Calculated properties

Calculations on Ti5VIr6(001) in #71 (slab thickness = 12.1 Å) with PBEsol yield a density of states within about 0.2 eV of the Fermi level of 0.957 states/eV per atom, a spin polarisation near the Fermi level of -10.17 % and a largest spin moment on one atom of 0.554 μB.

With MS-B86bl, we obtain for V3W3N4(110) in #99 (slab thickness = 6.1 Å) a density of states within about 0.2 eV of the Fermi level of 0.588 states/eV per atom.